Calculated properties

Task: estimate the HSE06 on r2SCAN geometries result for an In atom (bonded to 6 O at 2.03 to 2.27 Å) in amorphous InGaZnO4 (cooled at 270 K/ps) (defect-free, quenched sample 3) (remark: such values missed their lab check, which had only other elements; a learned potential made the glass).
Answer: quadrupole coupling C_Q of ¹¹⁵In 247 MHz